Computed values

AsO₆PbSb (P312, #149), at the lattice parameters of BaSbAsO₆ | evGW0@r²SCAN | calculated band gap E_g: 4.61 eV
W3TaS2Se4Te2 (P3m1) | rev-vdW-DF2 | average DOS within approximately ±0.4 eV of the Fermi level: 0.212 states/eV per atom
scheelite-type lanthanum arsenate | DFT (r2SCAN) | formation enthalpy: -2.60 eV/atom; vs expt.: LaAsO4 (P21/c): formation enthalpy -1556.9 kJ/mol (298 K)
CdHg₄SSe₃Te (C222₁, #20), +2% isotropic strain within the (010) plane | PET-MAD-S 1.6 (machine-learned potential) | volume per atom: 30.2 A^3/atom
HfFe6Ir (P4/mmm), on the lattice of VFe6Ir | DFT (r2SCAN) | total magnetic moment per atom: 1.86 μ_B/atom
GeHfO₃ (Pm3̄m, #221), at 12 GPa | DFT (r2SCAN) (remark: doubtful) | hole effective mass (harmonic mean over directions): 1.602 mₑ
Ba₂CdO₆Ru (Fm3̄m, #225) | MACE-MPA-0 (machine-learned potential) | bulk modulus K: 109 GPa
F₅GaSn (C2/c, #15) | hybrid DFT (HSE06) | calculated band gap E_g: 4.92 eV
Au₃Mn₂ (I4/mmm, #139), +3% biaxial strain in (001), no Poisson relaxation | DFT (LDA) | average DOS within approximately ±0.2 eV of the Fermi level: 0.479 states/eV per atom | spin polarisation of the electronic states near the Fermi level: -30.29 % | largest atomic spin magnetic moment: 3.668 μ_B | strain energy per atom: 26.43 meV atom⁻¹ | average in-plane stress (tensile positive): 8.563 GPa
AsGa₆N₃P₂ (Pmm2, #25) | DFT (r2SCAN) | reflectivity at 589 nm: 26.61 % | n(589 nm): 3.109 | Im(ñ) at 589 nm: 0.243 | n(193 nm): 2.147 | Im(ñ) at 193 nm: 2.510
Fe₆GeMn (P6̄m2, #187), uniaxially strained by +3.6% along [112̄0] | DFT (r2SCAN) | total magnetic moment per atom: 2.36 μ_B/atom
O₄PtSn (I4₁md, #109) | DFT (PBEsol) (remark: doubtful) | orientationally averaged electronic relative permittivity ε_r,∞: 7.653 | n_∞ (orientational average): 2.766
Cd₃MnTe₄ (R3m, #160), alternating spin-up and spin-down (0001) planes | DFT (PBEsol) | largest atomic spin magnetic moment: 4.254 μ_B | energy referenced to the solution from a ferromagnetic initial guess: -1.02 meV per Mn atom
Cu₂Se₄Si (I4̄2m, #121), +0.8% isotropic strain within the (110) plane | DFT (r2SCAN) | unit-cell parameter a: 5.436 Å | c-axis length: 10.54 Å | crystallographic density D_x: 5.026 g cm⁻³ | average nearest-neighbor distance ⟨d_NN⟩: 2.315 Å | smallest first-neighbour distance of silicon: 2.290 Å | distance from Si to its farthest first-shell neighbor: 2.295 Å
Ga₄O₇Sn (Pc, #7) | MACE-MPA-0+D3(BJ) (machine-learned potential) | volume per atom: 14.3 A^3/atom
Pd₅Ti₃ (P4/mmm, #123), uniaxially strained by +1.2% along [100] | AM05 | calculated band gap E_g: 0.00 eV